Simulation summary

At the DFT-r2SCAN level, BaFe₂As₂ [I4/mmm, #139] shows a lightness in the CIE L*a*b* color space of 72, an a* of -1, a b* of 4 and a chroma C* of 4.
According to r2SCAN+rVV10, LiPb₂BiTe₄ [P2/m, #10] has an energy separation between the two highest valence bands of 0.56 eV.
According to r2SCAN+rVV10, Ba6ZrS8 [Fm-3m] has an elastic constant C11 of 96.0 GPa, an elastic constant C12 of 19.6 GPa and an elastic constant C44 of 19.7 GPa.
At the DFT-r2SCAN level, CaYPd₂ [P4/mmm, #123] shows a G of 29.9 GPa, an elastic modulus (E) of 78.3 GPa, a Poisson coefficient of 0.31, a crystal density of 6.55 g cm⁻³, an incompressibility K of 68.7 GPa and a universal anisotropy index (5G_V/GR + KV/KR − 6) of 0.10.
At the r2SCAN+U level, CaCoO₃ [P2₁/m, #11] shows a mean combined spin moment of each Co atom and the polarization it induces of 1 Bohr magnetons.
According to r2SCAN+rVV10, Ba₂Sr₃LaTe₆ [C2/m, #12] has a G of 22.3 GPa, an elastic modulus (E) of 56.0 GPa, a Poisson coefficient of 0.26, a crystal density of 5.23 g cm⁻³, an incompressibility K of 38.4 GPa and a universal anisotropy index (5G_V/GR + KV/KR − 6) of 1.7.
At the r2SCAN+rVV10 level, InHfTe₂ [P3̄m1, #164] shows an In 5s partial density of states at the Fermi level per eV per In atom of 0.044, an In 5p partial density of states at the Fermi level per eV per In atom of 0.36, a Hf 5d partial density of states at the Fermi level per eV per Hf atom of 0.81, a Te 5s partial density of states at the Fermi level per eV per Te atom of 0.014 and a Te 5p partial density of states at the Fermi level per eV per Te atom of 0.077.
At the r2SCAN+rVV10 level, RbCdSbS3 [P21/m] shows a number of electrons in occupied 4p states per Rb atom of 6.0, an occupied Rb 4p band center relative to the valence band maximum of -10.24 eV, a number of electrons in occupied 4d states per Cd atom of 10, an occupied Cd 4d band center relative to the valence band maximum of -7.49 eV, a number of electrons in occupied 5s states per Sb atom of 1.9 and an occupied Sb 5s band center relative to the valence band maximum of -7.72 eV.
According to DFT-r2SCAN, Ni₆InAs [P4/mmm, #123] has a Drude plasma frequency of 2.38 eV, an rms band velocity at the Fermi level of 2.12 ×10⁵ m/s, a ρλ of 22.1 ×10⁻¹⁶ Ω m² and a current spin polarization of 3 %.
According to DFT-r2SCAN, K₂SrCeO₄ [P2/m, #10] has a number of electrons in occupied 2p states per O atom of 5.0 and an occupied O 2p band center relative to the valence band maximum of -1.03 eV.
According to DFT-r2SCAN, Cu₄Au₃ [I4/mmm, #139] has a resistivity–mean free path product along the worst axis of 9.82 ×10⁻¹⁶ Ω m².
At the DFT-r2SCAN level, Ca2Fe3B5 [C2] shows an elastic constant C44 of 119 GPa, an elastic constant C55 of 30.8 GPa, an elastic constant C66 of 42.1 GPa, an elastic constant C15 of -9.1 GPa, an elastic constant C25 of -10.7 GPa and an elastic constant C35 of -17.4 GPa.